4H-CSi, Mg–N complex (Mg_Si–N_C), 4H polytype, charge 0, spin 1/2, on the hexagonal site of C and the quasi-cubic site of Si, about C1 symmetry, nucleus: Mg with 3 C at 2.06 to 2.18 Å and 1 N at 2.07 Å, part of the defect, 2.18 Å from the atom with the most spin; DD-PBE0 on HSE06 geometries (remark: the isotropic part lacks core polarization); isotropic hyperfine constant a(²⁵Mg) 5.74 MHz; anisotropic ²⁵Mg hyperfine coupling constant b (A∥ = a + 2b) -3.19 MHz
MgO in Fm-3m, B on Mg's site next to Sc on Mg's site, charge +1, spin 1/2, about Cs symmetry, nucleus: Mg with 6 O at 2.04 to 2.12 Å and 1 B at 2.53 Å, 2.53 Å from the atom with the most spin; HSE (remark: the isotropic part lacks core polarization); isotropic hyperfine constant a(²⁵Mg) -3.64 MHz; anisotropic ²⁵Mg hyperfine coupling constant b (A∥ = a + 2b) -0.15 MHz
monoclinic HfO2 in P2_1/c, monoclinic, C–Mg complex (C_O–Mg_Hf), charge 0, spin 1, on the O site with 3 Hf at a mean 2.08 Å, about C1 symmetry, nucleus: Mg with 6 O at 1.99 to 2.31 Å and 1 C at 2.36 Å, part of the defect, 2.36 Å from the atom with the most spin; DD-PBE0 on HSE06 geometries (remark: the ground state is unsure; the isotropic part lacks core polarization); isotropic hyperfine constant a(²⁵Mg) 0.83 MHz; anisotropic ²⁵Mg hyperfine coupling constant b (A∥ = a + 2b) -0.36 MHz